Calculated properties

Compound  Symmetry  Case  Theory  Remark  Result
ScRh2Pt  P4/mmm  Hf-for-Sc substitution, 1 in 8  r2SCAN  -  lattice parameter a 3.947 Å; lattice parameter c 3.880 Å; mean dopant–neighbour distance over the 12 closest atoms 2.774 Å; relative change in mean atomic volume 0.207 %
ScBiS2  C2/c  -  r2SCAN-L  -  mean density of states in a window of roughly ±0.4 eV centred on EF 0.132 states/eV per atom
MgV2O6 (magnesium metavanadate)  C2/m  neutral interstitial O, 27-atom cell  GW (G₀W₀@r2SCAN)  -  computed largest gap near EF 4.362 eV; computed energy of the lowest unoccupied state relative to the highest occupied state 4.362 eV
AgAlSe2O8  C2/m  -  HSE06  -  V/N 13.8 Å³ per atom
Sn3SeTe2  P-3m1  -  r2SCAN  -  lattice parameter a 4.427 Å; lattice parameter c 10.80 Å; mass density 6.254 g/cm3; mean NN distance 3.105 Å; shortest interatomic distance 3.039 Å
CsCl-type uranium arsenide (110)  -  14.6 Å film  MS1  -  mean density of states in a window of roughly ±0.2 eV centred on EF 2.200 states/eV per atom; spin polarization P close to the Fermi level 90.11 %; largest local spin magnetic moment μ_spin 2.673 Bohr magnetons
HfZrN2  P-6m2  -  WC  -  mean density of states in a window of roughly ±0.4 eV centred on EF 0.259 states/eV per atom
ordered Cd0.6Hg0.4S0.8Se0.2  I-4m2  -  r2SCAN  -  V/N 26.3 Å³ per atom
RuCu2Al6  P-3m1  -  r2SCAN+SOC  doubtful: it includes the strain energy of another functional's geometry  formation energy -0.26 eV/atom
ZrPdAs  P31m  Al-for-As substitution (next to 3 Pd and 6 Zr), 1 in 9  BLYP  doubtful: the average over energy may be far from the value at the Fermi level itself, and can even change the other way  mean density of states in a window of roughly ±0.4 eV centred on EF 0.588 states/eV per atom
Ba2MgAu6Si (10-10)  R-3m  7.8 Å film  PBEsol  -  mean density of states in a window of roughly ±0.2 eV centred on EF 0.352 states/eV per atom
Ge6Si3C  I-4m2  B-for-C substitution, 1 in 5  SevenNet-l3i5 (machine-learned potential)  -  energy of substitution -1.27 eV
TiP2O6F2  P-3  2D sheet, 2 layers  HSEsol  -  computed smallest valence-to-conduction band gap at the same k-point 4.875 eV
NiHfAs2  -  thin (001)-oriented layer, about 13 Å thick (on the ordered crystal's own axes)  PBEsol  -  work function Φ 4.72 eV
CrMn2Al  P4/mmm  -  MACE-MPA-0 (machine-learned potential)  -  K0 135 GPa
Eu2Ir3Pt  R-3m  -  r2SCAN  -  formation energy -0.74 eV/atom
AcLaS4  Cm  (010) surface, 7.7 Å film  r2SCAN  -  specific surface energy 0.65 J m⁻²
SrPdTe (110)  I41md  9.4 Å film  HSE06  -  electron affinity χ 2.94 eV
Cd5B3O9Cl  Cm  neutral Cd interstitial, 36-atom cell, from the pure elements  HSE06  doubtful: it includes the strain energy of another functional's geometry  formation enthalpy 4.28 eV
Ir3PtAl4  P4/mmm  neutral Al vacancy (13-fold site), 32-atom cell  PBEsol  -  mean density of states in a window of roughly ±0.4 eV centred on EF 0.261 states/eV per atom
ordered Cd0.5Zn0.5GeAs2  I-4  -  PBEsol  -  formation energy -0.08 eV/atom
BaSrRhO3 (100)  C2/m  19.6 Å film  MACE-MPA-0 (machine-learned potential)  -  specific surface energy 0.51 J m⁻²
ordered Hf0.5Zr0.5Ga (110)  I41md  5.4 Å film  HISS  -  work function Φ 4.92 eV
PbClBr (110)  Pnma  5.9 Å film  HSE06  -  specific surface energy 0.09 J m⁻²